compound & system & functional & remark & result \\
\hline
Pbcn GeO2 (110) slab model (α-PbO2 prototype, 8 cation layers, no substrate) & Miller indices referred to a 4.3 × 5.3 × 4.8 Å cell, clean surface & r2SCAN+rVV10 & not checked against measurements; the k-mesh can miss a band edge & energy from the valence band maximum to the vacuum level (average of both surfaces) 7.96 eV; electron affinity averaged over both surfaces 5.54 eV; calculated band gap (counting any surface states) 2.42 eV \\
amorphous InGaO_x (In/Ga = 1/5) & Ga atom (neighbours O at 1.82, 1.83 and 1.86 Å; H at 1.61 Å; nearest metal Ga at 3.02 Å; 1.61 Å from the defect) at an O vacancy holding one H (charge +1; as H on metal; the missing O was bonded to 1 In and 2 Ga; nearest metals Ga at 1.7 Å, In at 2.1 Å, Ga at 2.3 Å, Ga at 3.2 Å and Ga at 3.4 Å) & LAK on r2SCAN geometries & such values missed their lab check; a learned potential made the glass & nuclear quadrupole coupling constant C_Q of ⁷¹Ga -17.1 MHz; asymmetry parameter η of the electric field gradient tensor 0.76 \\
Ge dangling bond (Ge_3≡Ge•) with added H near the GeO2/Ge(001) interface & 0.8 Å on the germanium side of interface no. 1 & HISS & one site in one model; a lower structure may be missing; not checked against measurements & energy change on passivation, with atoms exchanged with H2 molecules and the Fermi level at the centre of the germanium band gap (negative if energy is released) -0.74 eV \\
oxygen vacancy near the a-HfO2/a-SiO2 interface & 1.3 Å into the amorphous HfO2 from interface 2, total charge +1, reaction: H in the O vacancy → the vacancy + H on a nearby anion & HSE06 + transition-state theory with a kT/h prefactor & one path at one site in one model; not checked against measurements & log10 kf (kf in s⁻¹, ZPE-corrected) at 125 °C -23.1; log10 kf (kf in s⁻¹, ZPE-corrected) at 400 °C -8.2 \\
O dangling bond (backed by two Hf) with Cl in place of the O near the interface of amorphous HfO2 on monolayer MoS2 & 1.4 Å from interface 2 on the amorphous HfO2 side & HISS & one site in one model; not checked against measurements & passivation reaction energy (negative if exothermic) exchanging atoms with Cl2 molecules and O2 molecules (Fermi level at mid-gap of monolayer MoS2) -0.52 eV \\
initially clean monoclinic WO3(001) with 1.8 HF per nm² adsorbed & 1.08 nm² slab cell & r2SCAN+rVV10 & from a provisional projection & mean ICOHP per F-W bond, added F with 1 W neighbors -6.33 eV; ICOBI bond index of the F–W bonds, averaged over added F with W coordination number 1 0.72 \\
anatase (titanium dioxide) & vacant titanium site, μ_tot(q = -1) = 1 μB, μ_tot(q = -2) = 0 μB, q = -2 in a metastable atomic configuration & HISS & one charge is never the lowest (negative U); the host also self-traps holes; such values missed their lab check & photon energy of vertical emission on hole capture at charge -2, if radiative 1.18 eV \\
monoclinic gallium oxide & interstitial gallium complexed with a carbon atom occupying an oxygen lattice site, global-minimum configuration found for each charge state & HSE06 & not checked against measurements & algebraically smallest eigenvalue of Pij, the elastic dipole tensor, in the +3 charge state with EF at the valence-band edge (positive if the crystal expands) 15.1 eV; middle principal elastic dipole moment at charge +3, Fermi level at VBM (sign convention: positive expands the crystal) 25.7 eV; P_max(q = +3, EF = E_VBM), largest eigenvalue of the elastic dipole tensor (positive = expansion) 28.8 eV \\
hydrogen transfer from adsorbed SiH4 to the Si-terminated HfSi(210) surface (b < c < a setting) to form adsorbed SiH3 & - & RPBE//rev-vdW-DF2 & not checked against measurements & energy change of the surface reaction, each species adsorbed on its own 0.07 eV \\
gaseous MoOClI & name: chloroiodooxomolybdenum & binary-encounter-Bethe (BEB) theory on G0W0 levels//ωB97X-D3(BJ) & not checked against measurements & total ionization cross section at an incident electron energy of 10 eV 0.0724 Å²; total ionization cross section at an incident electron energy of 12 eV 0.884 Å²; total ionization cross section at an incident electron energy of 15 eV 3.11 Å²; total ionization cross section at an incident electron energy of 20 eV 6.74 Å²; total ionization cross section at an incident electron energy of 30 eV 11.2 Å²; total ionization cross section at an incident electron energy of 50 eV 14.3 Å² \\
substitutional Ti on Mo sites at the MoSi2(110)/TaN(0001) interface (tetragonal MoSi2, Ta-terminated WC-type TaN) & 0.71 nm² of interface per solute atom, surface cell ratio 4:9, relative rotation 0.1°, residual TaN strain 2.8% / 2.5% & RPBE & the same calculation in r2SCAN missed its lab check; an idealized interface, with no sites tried inside the TaN; the conductor would break within itself first & change in ideal work of separation per segregant atom, Rice-Wang thermodynamic model, segregant on the TaN fracture surface (negative if embrittling) 1.35 eV \\
Zn segregant at the Σ11 (113)[1-10] STGB in fcc Al & most stable site, solute coverage of 1 atom per 0.93 nm² & r2SCAN & - & smallest Zn-Al spacing around the Zn solute 2.63 Å; Bader charge on the Zn solute atom -0.68 e; Zn solute Voronoi volume 16.2 Å^3 \\
a-InGaZnO (In:Ga:Zn = 1:2:1) & O atom (bonded to 1 In, 1 Ga and 1 Zn; 3.24 Å from the defect) at an O vacancy (charge 0; the missing O was bonded to 1 In and 2 Ga; nearest metals Ga at 1.6 Å, In at 1.9 Å, Ga at 2.4 Å, Zn at 2.8 Å and In at 3.6 Å) & LAK on r2SCAN geometries & such values missed their lab check; a learned potential made the glass & ¹⁷O quadrupole coupling C_Q (eQV_zz/h) 6.01 MHz \\
one HCl molecule on free-standing monolayer h-BN with a 16-atom hole (four rings, fused as in pyrene) whose 10 rim atoms each carry one H & the relaxed defect's two sides differ, and one is called the upper & HSE06-D3(BJ) on r2SCAN+rVV10 geometries & r2SCAN+rVV10 missed its lab check on the few such cases measured & adsorption energy in the physisorption well on the upper side, negative if bound -0.241 eV \\
Ru-site Pd in amorphous Ru50Zr50 & sample mean, one value per site & RPBE on r2SCAN geometries & the same calculation in r2SCAN missed its lab check; a learned potential made the glass; sites were chosen for an easy hop of the host's atom & excess activation energy of vacancy-mediated hopping over Ru's own (hop barrier difference less vacancy binding) -0.20 eV \\
CH2CCHCO* on Al/Ru-terminated RuAl(110) & - & rev-vdW-DF2 & this method missed its lab check & formation energy (gas-phase references: CH4, H2O, H2) 4.23 eV \\
(2×2)-O_hcp/Ru(0001) at θ_O = 0.25 & Si atom (in C8H20N2Si; bonded to 2 N, and to O and Ru of the surface) of reacted SiH2(NHtBu)2 (split into C8H20N2Si (on O and Ru) and 2 × H (on Ru)), surface coverage 0.57 nm⁻² & r2SCAN on r2SCAN+rVV10 geometries & other products may be lower & ground-state QTAIM charge of Si 2.70 e; q_Bader(Si) with the core hole (hole charge included) 2.30 e; extra electrons in the adsorbate's Bader volumes with the core hole relative to the ground state (overestimate of charge transfer) 1.13 \\
amorphous In-Ga-Zn oxide (In:Ga:Zn = 2:3:1) & metal with the most spin at an O vacancy holding one H (charge 0; with one electron trapped on metals) & r2SCAN & not checked against measurements; a learned potential made the glass; this method's Ga and In couplings were 30 to 70% too small in two measured radicals; the isotropic part lacks core polarization; such forms are almost never the stable ones; some sites may ionize in a larger cell; some sites aren't minima in HSE06 & isotropic hyperfine coupling constant of ¹¹⁵In, mean over 9 sites where the atom is In 3851 MHz; lowest ¹¹⁵In Fermi contact hyperfine coupling over 9 sites where the metal in question is In 1650 MHz; isotropic ¹¹⁵In HFCC (maximum over 9 sites with In as that atom) 7667 MHz; variation (1σ) of the isotropic hyperfine coupling constant of the ¹¹⁵In nucleus over 9 sites where that metal is In 2026 MHz \\
amorphous Ta2O5 with 4.7 OH per nm² & surface O atom (bonded to H and Ta, and to Al of the adsorbate; 0.8 Å below the adsorbate-free surface's top heavy atom; one of 2 alike) beside the adsorbed product of the step O-H* + AlMe2Cl → O-AlMeCl* + CH4, coverage 0.79 per nm² & HSE06 ΔSCF on r2SCAN+rVV10 geometries & its lab check passed, but had no case like this; one small patch, and a learned potential made the glass; the surface is metastable, as it has a lower form; the product may have lower forms & BE(O 1s) relative to E_vac of the surface prior to adsorption (single-line experimental calibration) 536.76 eV; O 1s BE shift from the substrate signal 1.44 eV \\
HfO2/SiO2/strained-Si0.75Ge0.25(001) stack (Si in-plane lattice parameter) & Si vacancy (charge -1; spin moment 1 μB; 1.7 Å into the Si0.75Ge0.25 from the Si0.75Ge0.25/SiO2 interface at the channel's upper face; nearest its centre are O at 1.3 Å, Si at 2.1 Å and Ge at 2.2 Å) in a stack & PBEsol on HSE06 geometries & atoms' shifts narrowly missed their lab check; one small model of the interface; the alloy is an ordered stand-in; atoms move off their sites & average initial-state Si 2p BE shift due to the defect for the 2 atoms in the higher-valued of 2 groups 3.9 Å from its center -0.34 eV; change in Si 2p binding energy on introducing the defect (initial-state model, 2-atom average at 4.0 Å from the defect centre) -0.39 eV \\
a-InGaZnO (In:Ga:Zn = 4:2:3) & O atom (neighbours Zn at 2.05 Å (which has 4 O), Zn at 2.10 Å (4 O), In at 2.13 Å (3 O), In at 2.16 Å (5 O); 3.5 Å from the defect) at an O vacancy holding one H (charge 0; as H on metal; the missing O was bonded to 3 In and 1 Zn; nearest metals In at 1.9 Å, In at 2.4 Å, Zn at 2.5 Å, In at 2.6 Å and Zn at 3.6 Å) & HSE06 on r2SCAN geometries & not checked against measurements; a learned potential made the glass; it may ionize in a larger cell; this form is never the stable one in HSE06 & Fermi contact coupling A_iso of ¹⁷O -60.0 MHz; ¹⁷O hyperfine tensor eigenvalue closest to zero -48.5 MHz; principal ¹⁷O hyperfine coupling constant of intermediate magnitude -49.1 MHz; ¹⁷O hyperfine coupling Azz (largest-magnitude principal value) -82.3 MHz \\
Ga–N bond oxidation in Ga(OH)2(H2O)-NH2 (GaN cluster model) by aqueous H2O2 & reactants plus 3 explicit H2O, etchant conc. 1 M, multistep oxidative route & ωB97M-V/SMD//B3LYP-D4 & this method missed its lab check; includes the metal's uptake of water; the metal may hold too few waters & ΔG‡(TS1) relative to separated reactants (Ga–O formation + 2 H transfers, 25 °C) 56.3 kJ mol⁻¹ \\
α-cristobalite SiO2(101) with a single-silanol density of 4.9 nm⁻² & band of the O-H stretch of hydrogen-bonded OH bonded to Si (one mode per cell) at the reacting site before the step O-MoCl4* + SiH4 → O-MoHCl3* + SiH3Cl (earlier: MoCl5 binds at O-H and loses Cl as HCl), 1.6 nm² per periodic cell & PBEsol & not checked against measurements & integrated IR absorption intensity per cell, polarised along the surface normal 81 km/mol \\
aqueous [Sr(C3H2O4)(OH)(H2O)5]⁻ & roughly dodecahedral, singlet, ligand bound by 2 carboxyl O; ligand, in any protonation state: malonate & ωB97M-V/SMD//B3LYP-D4 with no outer waters & - & Wiberg bond order between strontium and the coordinated carboxyl oxygen 0.06; smallest WBI between Sr and a coordinated water molecule 0.04; WBI_max(Sr–OH₂) 0.06 \\